* rhombohedral Ca$_{3}$Pt$_{7}$B$_{2}$ (space group R$\bar{3}$m, no. 166): anisotropic Eliashberg theory in PBEsol, with spin-orbit coupling Tc within anisotropic Migdal-Eliashberg theory (SOC included) 0.0 K
* Ta2Te2S (space group P21/m): anisotropic Eliashberg theory in PBEsol, with spin-orbit coupling Tc within anisotropic Migdal-Eliashberg theory (SOC included) 1.4 K
* pyrite-type AuSb$_{2}$: anisotropic Eliashberg theory in PBEsol, with spin-orbit coupling Tc within anisotropic Migdal-Eliashberg theory (SOC included) 0.4 K
* monoclinic Nb$_{2}$Te$_{2}$S (space group P2$_{1}$/m, no. 11): anisotropic Eliashberg theory in PBEsol, with spin-orbit coupling Tc within anisotropic Migdal-Eliashberg theory (SOC included) 0.8 K